DFT-PBEsol run on V5GeSi2 (I4/mcm), (110) surface finished: surface energy = 2.69 J/m²
r2SCANh run on AlTe₈Se₇O₃₂ (P1, triclinic) finished: formation energy = -0.95 eV per atom
DFT-HSE06 run on LaGaGe₂O₇ (P2₁/c, monoclinic) finished: formation energy = -2.26 eV per atom
DFT-r2SCAN run on A15 V3Si (Pm-3n), (211) surface finished: surface energy = 2.49 J/m²
DFT-r2SCAN run on Ti2CoNi5 (Cmcm) finished: mean energy of a set of vacancies = 1.83 eV
DFT-r2SCAN run on Ta4Nb2W3 (P-3m1), (11-20) surface finished: work function = 4.76 eV
DFT-r2SCAN run on potassium silver phosphide (K₂AgP) (Cmcm, orthorhombic) finished: formation energy = -0.45 eV per atom
DFT-r2SCAN run on Ni3Ir2 (C2/m) (remark: the magnetic order is undecided) finished: largest atomic moment = 0.38 μB, magnetisation = 0.17 T, size of the spin polarisation at Fermi level = 6 %, lead of parallel spins over the best other order = 2 meV per magnetic atom
r2SCAN+rVV10 run on strontium cadmium antimonide (SrCd₂Sb₂) (P-3m1, trigonal) finished: density = 6.11 g/cm³, energy above competing phases = -60 meV/atom, cohesive energy = 2.68 eV/atom
G0W0@r2SCAN, before the exciton run on In₂GeTe (I-42d, tetragonal) finished: calculated band gap by G0W0, before the exciton = 0.44 eV
DFT-r2SCAN run on YZrGa3 (Cmcm) finished: net magnetic moment = 0.00 μB per atom
DFT-HSE06 run on Zn2GeO4 (Pnma) finished: calculated band gap = 4.04 eV [measured: Zn2GeO4 (R-3): band gap = 4.68 eV]
QSGW with the vertex run on CdIn₂GeN₄ (Pmn2₁, orthorhombic) finished: band gap by QSGW with the vertex = 1.86 eV, least direct gap by QSGW with the vertex = 1.86 eV
the RPA on the volume (on r2SCAN's orbitals) run on AuSbTe (C2/c, monoclinic) finished: volume by the RPA = 27.33 Å³ per atom
DFT-r2SCAN run on Cu72SnSi23 (P-6m2) finished: volume = 11.8 Å³ per atom
DFT (LDA) run on Y5Se2 (C2/c), face: (1 0 0) finished: surface energy of the lowest termination of (100) = 0.86 J/m², work function of the lowest termination of (100) = 2.98 eV
r2SCAN+rVV10 run on AgGaTeSe (I212121), (110) surface finished: surface energy = 0.42 J/m²
DFT-HSE06 run on yttrium oxytelluride (I4/mmm, tetragonal) finished: volume = 19.1 Å³ per atom
DFT-r2SCAN run on Heusler Co2MnSi (Fm-3m), (110) surface finished: adsorption energy of F by r2SCAN = -0.879 eV
HSEsol run on calcium bismuth oxide (Ca₂Bi₂O₅) (P2₁/m, monoclinic) finished: formation energy = -2.02 eV per atom
r2SCAN+rVV10 run on palladium telluride (PdTe₄) (Pmna, orthorhombic) finished: density = 7.29 g/cm³, energy above competing phases = 69 meV/atom, cohesive energy = 3.03 eV/atom, states at Fermi level = 0.38 per eV per atom
DFT-HSE06 run on Cd₂GeS₄ (I-4, tetragonal) finished: calculated least direct gap = 2.80 eV, calculated band gap with spin-orbit coupling = 2.78 eV
DFT-r2SCAN run on calcium lanthanum silicide (Ca₂LaSi₄) (Immm, orthorhombic) finished: shear modulus = 50 GPa, Young's modulus = 121 GPa
r2SCAN+rVV10 run on Y₄CN (Imma, orthorhombic) finished: bulk modulus = 80 GPa
DFT-r2SCAN run on calcium magnesium oxide (CaMg₅O₆) (C2/m, monoclinic) finished: density = 3.56 g/cm³, energy above competing phases = 69 meV/atom, cohesive energy = 5.26 eV/atom
DFT-r2SCAN run on MoAs2O7 (P21/c) finished: electronic permittivity by r2SCAN = 3.53
DFT-PBEsol run on intermetallic TaBe (Cmcm, orthorhombic), (010) slab finished: surface energy = 2.94 J/m²
DFT-r2SCAN run on mercury cadmium titanium oxide (Hg₈Cd₇TiO₁₆) (C2/m, monoclinic), (120) slab finished: surface energy = 0.43 J/m²
r2SCAN+U+rVV10 run on TiV2O4 (P-1), (1-11) surface finished: ionization potential = 3.33 eV
DFT-r2SCAN run on calcium palladium hydride (Ca₂Pd₁₀H) (Cmm2, orthorhombic) finished: calculated band gap = 0.00 eV
DFT-r2SCAN run on Pd16AuSe31 (P1) finished: density = 7.25 g/cm³, energy above competing phases = 31 meV/atom, cohesive energy = 3.36 eV/atom, states at Fermi level = 0.21 per eV per atom
r2SCAN+rVV10 run on matteuccite (NaHSO₄·H₂O) finished: shear modulus = 15 GPa, Young's modulus = 38 GPa